Calculated properties

compound	symmetry	theory	remark	lowest optical phonon at the zone centre (negative if imaginary) [cm⁻¹]
trigonal BeZn<sub>2</sub>S<sub>3</sub>	P3m1, #156	PET-MAD-S 1.6 (machine-learned potential)	-	70.87
trigonal InGaAlAs<sub>3</sub>	P3m1, #156	DFT (PBEsol)	-	42.86
orthorhombic Mn<sub>2</sub>Fe<sub>3</sub>	Immm, #71	MEAM (force field)	-	73.70
Ga2Al2P3Cl3	C2	PET-OMat-S (machine-learned potential)	-	84.28
monoclinic ZrSnS<sub>4</sub>	P2/m, #10	optB88-vdW	-	37.63
rhombohedral ScInO<sub>3</sub>	R-3, #148	SevenNet-l3i5 (machine-learned potential)	-	131.7
BiSbSe3	R3m	rev-vdW-DF2	-	47.36
trigonal YCuOTe	P3m1, #156	MACE-MPA-0 (machine-learned potential)	-	66.29
orthorhombic Ni<sub>4</sub>As<sub>3</sub>Bi	Imm2, #44	PET-OMat-S (machine-learned potential)	doubtful: it relaxed to a cell whose proportions differ from the given one's by over 8%	60.78
MoCoSi	F-43m	PET-OMat-S (machine-learned potential)	-	256.7
orthorhombic HfPtSi<sub>2</sub>	Pmn2<sub>1</sub>, #31	MACE-MPA-0 (machine-learned potential)	-	53.37
GeSb2SeTe3	R3m	DFT-LDA	-	44.43